r²SCAN gives CrFeAlB2 (Cmcm, no. 63) (remark: the magnetic order is undecided) a maximum local magnetic moment of 1.72 μ_B, a saturation magnetization of 0.25 T and a Fermi-level spin polarization magnitude of 61 %.